DFT results

quartz (silicon(IV) oxide) (space group P3_221, trigonal), gallium-on-silicon substitution (Ga(Si)), charge +1, spin 1, about C1 symmetry, nucleus: Si with 4 O at 1.58 to 1.69 Å, 1.69 Å from the atom with the most spin, the higher in isotropic coupling's size of 2 such
functional: r²SCAN on HSE06 geometries
remark: HSE06, which gave the structure, may spread the hole too far
integrated spin magnetization in the atom's Voronoi volume: -0.015 electrons

diamond cubic elemental silicon (space group Fd-3m, cubic), platinum-carbon pair (Pt(Si)–C(i)), charge +1, spin 1/2, about Cs symmetry, nucleus: Si with 1 C at 1.84 Å, 3 Si at 2.33 to 2.44 Å and 1 Pt at 2.68 Å, 1.84 Å from the atom with the most spin
functional: r²SCAN on HSE06 geometries
integrated spin magnetization in the atom's Voronoi volume: 0.003 electrons

4H-carborundum, fluorine-on-carbon substitution (F(C)), 4H polytype, charge +2, spin 1/2, on the quasi-cubic site of C, about Cs symmetry, nucleus: Si with 4 C at 1.87 to 1.91 Å, 2.88 Å from the atom with the most spin, mean of 2 alike
functional: PBEsol on HSE06 geometries
remark: this charge is never the stable one
integrated spin magnetization in the atom's Voronoi volume: 0.016 electrons

monoclinic HfO2 (space group P21/c), Mn on Hf's site, charge -1, spin 2, about C1 symmetry, nucleus: Hf with 7 O at 2.04 to 2.27 Å, 3.3 Å from the atom with the most spin
functional: HSE06
integrated spin magnetization in the atom's Voronoi volume: 0.004 electrons
d-orbital spin population in the atom's PAW sphere: 0.004 electrons

beta-trisilicon tetranitride, zinc-on-silicon substitution (Zn(Si)), charge -1, spin 1/2, about Cs symmetry, nucleus: Si with 4 N at 1.73 to 1.74 Å, 3.33 Å from the atom with the most spin, mean of 2 alike
functional: HSE06
integrated spin magnetization in the atom's Voronoi volume: -0.001 electrons
local p-channel spin population (PAW-sphere projection): -0.001 electrons

zircon-type hafnium(IV) silicate, vacant hafnium site (Va(Hf)), charge -1, spin 1/2, about C1 symmetry, nucleus: Si with 4 O at 1.61 to 1.69 Å, 1.69 Å from the atom with the most spin
functional: HSE06
remark: this charge is never the stable one
integrated spin magnetization in the atom's Voronoi volume: -0.004 electrons
s contribution to the site's PAW-sphere spin magnetisation: -0.004 electrons
local p-channel spin population (PAW-sphere projection): -0.009 electrons
d-orbital spin population in the atom's PAW sphere: 0.003 electrons